## M'-type yttrium tantalate, neutral H interstitial defect, vs. pure elements, 24 atoms/cell
PBEsol results
ΔE<sub>f</sub>: 2.11 eV

## GaAl<sub>4</sub>Sb<sub>5</sub> [Imm2], neutral Sb on the Al site (site 1 of 2), vs. pure elements, 30 atoms/cell
RPBE results
remark: doubtful: it includes the strain energy of another functional's geometry
ΔE<sub>f</sub>: 2.13 eV